Simulation summary

cadmium telluride (No. 216), under uniaxial strain perpendicular to (100), in-plane lattice parameters fixed | r2SCAN meta-GGA | interatomic distance of the most elongated Cd-Te neighbor pair at 0% strain in tension 2.838 Å | interatomic distance of the most elongated Cd-Te neighbor pair at 1.2% strain in tension 2.849 Å | interatomic distance of the most elongated Cd-Te neighbor pair at 3% strain in tension 2.866 Å | interatomic distance of the most elongated Cd-Te neighbor pair at 6% strain in tension 2.896 Å | interatomic distance of the most elongated Cd-Te neighbor pair at 9% strain in tension 2.925 Å | interatomic distance of the most elongated Cd-Te neighbor pair at 12% strain in tension 2.956 Å